Simulation summary

* monoclinic HfO2 [P21/c], Sr on Hf's site next to Ta on Hf's site, charge 0, spin 1/2, about C1 symmetry, nucleus: Ta with 7 O at 1.86 to 2.23 Å, part of the defect, 3.87 Å from the atom with the most spin: PBEsol on HSE06 geometries net spin on the atom (in its Voronoi cell) 0.000 electrons
* ordered Hf₀.₅Zr₀.₅O₂ [Pc], pair made of a Hf vacancy and W incorporated on the Hf sublattice (VHf–WHf), polar orthorhombic phase, Hf and Zr in alternate (001) planes, charge -3, spin 1/2, about C1 symmetry, nucleus: Zr with 7 O at 2.04 to 2.27 Å, 3.49 Å from the atom with the most spin: HSE06 hybrid DFT net spin on the atom (in its Voronoi cell) 0.003 electrons, net s spin on the atom (in its PAW sphere) 0.001 electrons, net d spin on the atom (in its PAW sphere) 0.002 electrons
* 3C-SiC, vanadium incorporated on the Si sublattice, 3C polytype, charge -1, spin 1, about Td symmetry, nucleus: V with 4 C at 2.02 Å, part of the defect and with the most spin: PBEsol on HSE06 geometries (remark: not a gapped ground state in this method) net spin on the atom (in its Voronoi cell) 1.167 electrons